Computed values

[HSE06] Au3Ag2 (space group P4/m), (110) surface, 4.5 Å film: theoretical band gap = 0.0 eV